Simulation summary

Compound; Symmetry; System; Theory; Remark; Average volume per atom [Å³/atom]
VCsCl6; F-43m, no. 216; -; MS-B86bl; -; 42.8
Au2Ba4O; P21/m, no. 11; -; DFT-PBEsol; -; 35.1
Sn7Ge7Si2; P3m1, no. 156; -3% (10-10) biaxial strain; SOGGA; -; 26.0
TiHf3O8; R-3m, no. 166; -; DFT-PBEsol; -; 10.2
InTlNi4Hf4Sb2; I-4, no. 82; -; PET-OMat-S+D3(BJ) (machine-learned potential); -; 18.5
In2Pb2S3Po2; P-3m1, no. 164; -; DFT (LDA); -; 26.7
InZn2Nb; P4/mmm, no. 123; -; optB88-vdW; -; 17.0
Mn2Pd3Fe3; Pmmm, no. 47; +0.8% (001) biaxial strain; DFT-PBEsol; not the ground state; 13.3
W2Zr3; I4/mmm, no. 139; ε_[001] = -1.6%, uniaxial; HSE03; -; 19.8
ZnBeCu4Ge2Se6Te2; Pm, no. 6; -1.6% (001) biaxial strain; PET-OMat-S (machine-learned potential); -; 22.5
Ta6C; P-31m, no. 162; -; DFT (LDA); -; 16.1
C6H3I2NSe3; P-1, no. 2; -; r2SCAN+D3(BJ); -; 18.2